transition-state theory on rev-vdW-DF2 with r2SCAN+rVV10's prefactor run on H_1 on clean GaN(101̄0) (remark: the same calculation in r2SCAN+rVV10 missed its lab check on barriers; the saddle lies beneath the surface) finished: hopping rate per path in the second easiest direction at 25 °C = 4.4e-22 s⁻¹, hopping rate per path in the second easiest direction at 100 °C = 3.9e-15 s⁻¹, hopping rate per path in the second easiest direction at 250 °C = 3.3e-07 s⁻¹, hopping rate per path in the second easiest direction at 400 °C = 0.0085 s⁻¹
r2SCAN molecular dynamics run on reconstruction of clean monoclinic HfO₂(001) in which 2 F were then put in place of O at 11.4 per nm², recoil ejection of HfF from the surface, single trajectory, E_recoil = 20.23 eV, HfF with its bridging ligands kicked collectively along the outward normal, 2 Hf–O + 4 Hf–F + 1 F–Hf bonds to the surface, Hf depth 1.22 Å below the top atom, cell area 1.06 nm², 0 K, leaving fragment = kicked atoms + ligands still attached − any lost (remark: may be off, as the trajectory didn't conserve energy well) finished: decelerating force on the departing fragment at 13.36 fs = 7.45 eV/Å, decelerating force on the departing fragment at 24.59 fs = 6.71 eV/Å, decelerating force on the departing fragment at 39.11 fs = 6.76 eV/Å, decelerating force on the departing fragment at 55.69 fs = 6.60 eV/Å, decelerating force on the departing fragment at 76.81 fs = 4.29 eV/Å, decelerating force on the departing fragment at 101.27 fs = 1.32 eV/Å